compound  case  functional  remark  result
InGaZnO4:S (R3m) at a doping concentration of 7.7×10²⁰ cm⁻³ (1.56% of O replaced)  crystal with Ga and Zn in separate layers, periodic array of neutral dopants, site beside 1 Ga and 3 Zn, at the undoped r2SCAN lattice, site symmetry 3m, no spin-orbit coupling  LAK on r2SCAN geometries  not checked against measurements; another form is close in energy, and other methods may prefer it  scattering potential of the dopant for conduction electrons (product of cell volume and r.m.s. matrix element, wave vector change 0.60 Å⁻¹, 1.09 eV from the band edge) 21 eV Å³
InGaZnO4 (R3m) with Sb on 25% of the Ga sites (3.1×10²¹ cm⁻³)  crystal with Ga and Zn in separate layers, periodic array of neutral dopants, at the undoped r2SCAN lattice, site symmetry m, no spin-orbit coupling  TASK on r2SCAN geometries  not checked against measurements  scattering potential of the dopant for conduction electrons (product of cell volume and r.m.s. matrix element, wave vector change 1.12 Å⁻¹, 2.69 eV from the band edge) 75 eV Å³
heavily doped InAs (F-43m) with 3.12% substitution of As by Cl ([Cl] = 5.6×10²⁰ cm⁻³)  periodic array of neutral dopants, at the undoped r2SCAN+rVV10 lattice, site symmetry mm2, no spin-orbit coupling  TASK on r2SCAN geometries  not checked against measurements; the host is distorted throughout the cell  scattering potential of the dopant for conduction electrons (product of cell volume and r.m.s. matrix element, wave vector change 0.90 Å⁻¹, 1.27 eV from the band edge) 110 eV Å³
heavily Mo-doped ZnO (P6₃mc) at a doping level of 5.9×10²⁰ cm⁻³ (1.39% of Zn replaced)  periodic array of neutral dopants, at the undoped r2SCAN lattice, site symmetry 3m, no spin-orbit coupling  DFT-r2SCAN  not checked against measurements  scattering potential of the dopant for conduction electrons (product of cell volume and r.m.s. matrix element, wave vector change 0.40 Å⁻¹, 0.54 eV from the band edge) 35 eV Å³
Nb-doped α-Ga2O3 (R-3c) with 6.25% of the Ga sites substituted (2.6×10²¹ cm⁻³)  periodic array of neutral dopants, at the undoped r2SCAN lattice, no spin-orbit coupling  LAK on r2SCAN geometries  not checked against measurements  scattering potential of the dopant for conduction electrons (product of cell volume and r.m.s. matrix element, wave vector change 0.86 Å⁻¹, 1.91 eV from the band edge) 17 eV Å³
BP (F-43m) with Te on 3.12% of the P sites (1.3×10²¹ cm⁻³)  periodic array of neutral dopants, at the undoped r2SCAN lattice, no spin-orbit coupling  LAK on r2SCAN geometries  not checked against measurements  scattering potential of the dopant for conduction electrons (product of cell volume and r.m.s. matrix element, wave vector change 0.69 Å⁻¹, 0.04 eV from the band edge) 17 eV Å³
monoclinic Ga2O3 (β phase, C2/m) with a substitutional Bi density of 6.3×10²⁰/cm³ (1.67% of the Ga lattice sites)  periodic array of neutral dopants, site beside 6 O, at the undoped r2SCAN lattice, no spin-orbit coupling  TASK on r2SCAN geometries  not checked against measurements  scattering potential of the dopant for conduction electrons (product of cell volume and r.m.s. matrix element, wave vector change 0.56 Å⁻¹, 0.92 eV from the band edge) 99 eV Å³
heavily S-doped AlN (P6₃mc) at a doping level of 6.7×10²⁰ cm⁻³ (1.39% of N replaced)  periodic array of neutral dopants, at the undoped r2SCAN lattice, site symmetry m, no spin-orbit coupling  LAK on r2SCAN geometries  not checked against measurements  scattering potential of the dopant for conduction electrons (product of cell volume and r.m.s. matrix element, wave vector change 0.42 Å⁻¹, 0.50 eV from the band edge) 87 eV Å³
rutile GeO2 (P42/mnm) with F on 1.04% of the O sites (7.5×10²⁰ cm⁻³)  periodic array of neutral dopants, at the undoped r2SCAN lattice, no spin-orbit coupling  TASK on r2SCAN geometries  not checked against measurements  scattering potential of the dopant for conduction electrons (product of cell volume and r.m.s. matrix element, wave vector change 0.62 Å⁻¹, 1.07 eV from the band edge) 68 eV Å³
γ-InSe (R3m) with Si on 3.12% of the In sites (5.3×10²⁰ cm⁻³)  bulk layered crystal, periodic array of neutral dopants, site beside 3 Se and 1 In (in its layer's upper half, along z), at the undoped r2SCAN+rVV10 lattice, site symmetry 3m, no spin-orbit coupling  HSE06 on r2SCAN+rVV10 geometries  not checked against measurements; another form is close in energy, and other methods may prefer it  scattering potential of the dopant for conduction electrons (product of cell volume and r.m.s. matrix element, wave vector change 0.94 Å⁻¹, 0.76 eV from the band edge) 40 eV Å³
anatase TiO2 (I41/amd) with Ge on 6.25% of the Ti sites (1.8×10²¹ cm⁻³)  periodic array of neutral dopants, at the undoped r2SCAN lattice, no spin-orbit coupling  HSE06 on r2SCAN geometries  not checked against measurements  scattering potential of the dopant for conduction electrons (product of cell volume and r.m.s. matrix element, wave vector change 0.66 Å⁻¹, 0.12 eV from the band edge) 44 eV Å³
ZnTe (F-43m) with Al on 3.12% of the Zn sites (5.6×10²⁰ cm⁻³)  periodic array of neutral dopants, at the undoped r2SCAN+rVV10 lattice, no spin-orbit coupling  TASK on r2SCAN geometries  not checked against measurements  scattering potential of the dopant for conduction electrons (product of cell volume and r.m.s. matrix element, wave vector change 0.90 Å⁻¹, 0.44 eV from the band edge) 55 eV Å³
hexagonal GaN (P63mc) with As substituting for 6.25% of the N atoms (2.7×10²¹ cm⁻³)  periodic array of neutral dopants, at the undoped r2SCAN lattice, no spin-orbit coupling  LAK on r2SCAN geometries  not checked against measurements  scattering potential of the dopant for conduction electrons (product of cell volume and r.m.s. matrix element, wave vector change 0.61 Å⁻¹, 1.21 eV from the band edge) 55 eV Å³
InP (F-43m) with B on 3.12% of the In sites (6.1×10²⁰ cm⁻³)  periodic array of neutral dopants, at the undoped r2SCAN+rVV10 lattice, no spin-orbit coupling  LAK on r2SCAN geometries  not checked against measurements  scattering potential of the dopant for conduction electrons (product of cell volume and r.m.s. matrix element, wave vector change 0.93 Å⁻¹, 0.90 eV from the band edge) 290 eV Å³
Si_Ti-doped TiO2 anatase (I41/amd) at 6.25% Ti-site occupancy (1.8×10^21 cm^-3)  periodic array of neutral dopants, at the undoped r2SCAN lattice, no spin-orbit coupling  HSE06 on r2SCAN geometries  not checked against measurements  scattering potential of the dopant for conduction electrons (product of cell volume and r.m.s. matrix element, wave vector change 0.66 Å⁻¹, 0.12 eV from the band edge) 30 eV Å³
Ce-doped In2O3 (Ia-3, 9.5×10²⁰ cm⁻³, 3.12% of In sites substituted)  periodic array of neutral dopants, site beside 6 O, at the undoped r2SCAN lattice, site symmetry 2, no spin-orbit coupling  LAK on r2SCAN geometries  not checked against measurements; another form is close in energy, and other methods may prefer it; dopant states pin the Fermi level, so the carrier count is an estimate  scattering potential of the dopant for conduction electrons (product of cell volume and r.m.s. matrix element, wave vector change 0.62 Å⁻¹, 1.21 eV from the band edge) 51 eV Å³
MgZnO2 (Pmc21) with In on 12.5% of the Zn sites (2.6×10²¹ cm⁻³)  ordered alloy, periodic array of neutral dopants, at the undoped r2SCAN lattice, no spin-orbit coupling  LAK on r2SCAN geometries  not checked against measurements  scattering potential of the dopant for conduction electrons (product of cell volume and r.m.s. matrix element, wave vector change 0.96 Å⁻¹, 1.88 eV from the band edge) 120 eV Å³
2H-MoTe2 (P63/mmc) with S on 1% of the Te sites (2.6×10²⁰ cm⁻³)  bulk layered crystal, periodic array of neutral dopants, at the undoped r2SCAN+rVV10 lattice, no spin-orbit coupling  TASK on r2SCAN+rVV10 geometries  not checked against measurements  scattering potential of the dopant for conduction electrons (product of cell volume and r.m.s. matrix element, wave vector change 0.71 Å⁻¹, 0.00 eV from the band edge) 18 eV Å³
hexagonal GaN (P63mc) with P substituting for 6.25% of the N atoms (2.7×10²¹ cm⁻³)  periodic array of neutral dopants, at the undoped r2SCAN lattice, no spin-orbit coupling  HSE06 on r2SCAN geometries  not checked against measurements  scattering potential of the dopant for conduction electrons (product of cell volume and r.m.s. matrix element, wave vector change 0.61 Å⁻¹, 1.21 eV from the band edge) 42 eV Å³
2H-stacked WSe2 (P63/mmc) in which tellurium substitutes for 1% of the selenium atoms (impurity density 3.2×10²⁰ cm⁻³)  bulk layered crystal, periodic array of neutral dopants, at the undoped r2SCAN+rVV10 lattice, no spin-orbit coupling  r2SCAN on r2SCAN+rVV10 geometries  not checked against measurements  scattering potential of the dopant for conduction electrons (product of cell volume and r.m.s. matrix element, wave vector change 0.76 Å⁻¹, 0.01 eV from the band edge) 6 eV Å³
heavily doped InSb (F-43m) with 1.56% substitution of In by Si ([Si] = 2.3×10²⁰ cm⁻³)  periodic array of neutral dopants, at the undoped r2SCAN+rVV10 lattice, no spin-orbit coupling  DFT-r2SCAN  not checked against measurements  scattering potential of the dopant for conduction electrons (product of cell volume and r.m.s. matrix element, wave vector change 0.83 Å⁻¹, 0.75 eV from the band edge) 320 eV Å³
heavily lead-doped 4H-SiC (P6_3mc) with 1.56% carbon-site substitution (7.6×10²⁰ cm⁻³)  periodic array of neutral dopants, site beside 4 Si (hexagonal), at the undoped r2SCAN lattice, site symmetry 3m, no spin-orbit coupling  TASK on r2SCAN geometries  not checked against measurements; another form is close in energy, and other methods may prefer it  scattering potential of the dopant for conduction electrons (product of cell volume and r.m.s. matrix element, wave vector change 1.18 Å⁻¹, 0.00 eV from the band edge) 130 eV Å³
cubic SrTiO3 (Pm-3m) with Nb/(Nb+Ti) = 6.25% (1.0×10²¹ cm⁻³)  periodic array of neutral dopants, at the undoped r2SCAN lattice, no spin-orbit coupling  DFT-r2SCAN  not checked against measurements; forms that distort the whole host were lower  scattering potential of the dopant for conduction electrons (product of cell volume and r.m.s. matrix element, wave vector change 0.80 Å⁻¹, 0.09 eV from the band edge) 23 eV Å³
3C-SiC:Se (F-43m, [Se] = 1.5×10²¹ cm⁻³, 3.12% of C sites)  periodic array of neutral dopants, at the undoped r2SCAN lattice, no spin-orbit coupling  LAK on r2SCAN geometries  not checked against measurements  scattering potential of the dopant for conduction electrons (product of cell volume and r.m.s. matrix element, wave vector change 1.44 Å⁻¹, 0.00 eV from the band edge) 180 eV Å³